First-principles data

Compound	Symmetry	Functional	N(E) within ~0.2 eV of EF [states/eV per atom]	Spin polarisation near the Fermi level [%]	Maximum local spin moment [Bohr magnetons]
WCo8	I4/mmm	r²SCAN	1.083	-57.51	1.605